Computed values

Crystal	System	Method	Remark	Result
MoF₂(a) → MoF(a) + F(a) on the Mo(111) facet	-	rev-vdW-DF2	this method missed its lab check	activation energy (E_a) relative to the adsorbed reactant state 0.29 eV
Ru(OH)(a) → RuO(a) + H(a) on the Ru(10-15) facet	-	RPBE//rev-vdW-DF2	-	activation energy (E_a) relative to the adsorbed reactant state 0.88 eV
dissociation of adsorbed SiBrCl into SiCl* and Br* on Si-terminated TaSi₂(10-12)	-	rev-vdW-DF2	this method missed its lab check	activation energy (E_a) relative to the adsorbed reactant state 0.11 eV
reaction Ir(CH3CH(CH2)CH3)F5* → Ir(CH3C(CH2)CH3)F5* + H* on Al/Ir-terminated IrAl(110)	-	rev-vdW-DF2	this method missed its lab check; a bond is so stretched that an adsorbate may be little more than its pieces	activation energy (E_a) relative to the adsorbed reactant state 0.73 eV
the reaction Ta(NH3)Br2* → TaBr2* + NH3* on N-terminated ε-TaN(10-11)	-	RPBE//rev-vdW-DF2	-	activation energy (E_a) relative to the adsorbed reactant state 0.48 eV
AlHI₂(ads) → AlHI(ads) + I(ads) on CoAl(110) with mixed Al/Co termination	-	r²SCAN+rVV10//rev-vdW-DF2	the same calculation in rev-vdW-DF2 missed its lab check; an adsorbate has partly split; the barrier may be too low, as DFT didn't follow the whole path; the slab's lower magnetic state isn't used	activation energy (E_a) relative to the adsorbed reactant state 0.27 eV
the reaction N2H4* → 2 NH2* on Ir(111) precovered with 1.2 (MeCp) per nm²	1.61 nm² cell	RPBE//rev-vdW-DF2	-	activation energy (E_a) relative to the adsorbed reactant state 0.45 eV; activation barrier for the back reaction starting from separately adsorbed products 1.31 eV
cyclo[CH(SiI₃)CHCHCHCH](a) → Cp(a) + SiI₃(a) step on a CoSi(100) slab with mixed Co–Si termination	-	r²SCAN+rVV10//rev-vdW-DF2	the same calculation in rev-vdW-DF2 missed its lab check; the slab's lower magnetic state isn't used	activation energy (E_a) relative to the adsorbed reactant state 0.84 eV; apparent activation energy relative to the gas-phase reactant -1.70 eV
reaction NiO(EtCp)* → Ni(EtCp)* + O* on Ni(111)	-	optB88-vdW//rev-vdW-DF2	the same calculation in rev-vdW-DF2 missed its lab check	activation energy (E_a) relative to the adsorbed reactant state 0.17 eV
CH₃CCH₃* → CH₃CCH₂* + H* on the Si-terminated C54-TiSi₂(111) surface	-	optB88-vdW//rev-vdW-DF2	the same calculation in rev-vdW-DF2 missed its lab check	activation energy (E_a) relative to the adsorbed reactant state 0.48 eV
reaction SiH3OCH(CH2N(CH3)2)(CH3)* → SiH2OCH(CH2N(CH3)2)(CH3)* + H* on Ni/Si-terminated NiSi(010) (axes b < a < c)	-	optB88-vdW//rev-vdW-DF2	the same calculation in rev-vdW-DF2 missed its lab check; it probably has a faster way to split	activation energy (E_a) relative to the adsorbed reactant state 0.04 eV; apparent activation energy relative to the gas-phase reactant -1.47 eV
reaction MoHCp2* → MoCp2* + H* on Mo/N-terminated β-Mo2N(001)	-	rev-vdW-DF2	this method missed its lab check	activation energy (E_a) relative to the adsorbed reactant state 0.30 eV